## (0 1 0)-oriented CdZn4Se3Te2 surface (#44), 8.4 Å film
N12-SX results
computed minimum direct band gap: 2.170 eV